Computed values

* Hg₆S₂SeTe₃ (Cm, No. 8), under biaxial strain of +1% in the (001) plane: LDA mean atomic volume 30 Å^3/atom
* Co₂PBi (P6̄m2, No. 187): PBEsol mean atomic volume 15 Å^3/atom